Computed values

Compound, System, Functional, Remark, "Segregation energy at the most stable site, relative to a substitutional site in bulk CoSi (negative = favorable segregation) [eV]"
Si substituting for Co at the coincidence interface of B20 CoSi(001) with TiN(001), "interface supercell with 4:9 surface cells, twist 0°, TiN strain components -2.4% and -2.4%, 1 antisite atom per 0.77 nm²", DFT-PBEsol, "not checked against measurements; an idealized interface, with no sites tried inside the TiN; the interface was relaxed in a higher electronic state", -1.77